{"compound": "VMoC", "space_group": "P3m1, trigonal", "method": "r2SCAN", "compression modulus [GPa]": 260}
{"compound": "LiCa2Ni2", "space_group": "R-3m, rhombohedral", "method": "r2SCAN", "remark": "the magnetic order is undecided", "ferromagnetic stabilization energy relative to the lowest competing magnetic order [meV per magnetic atom]": 1}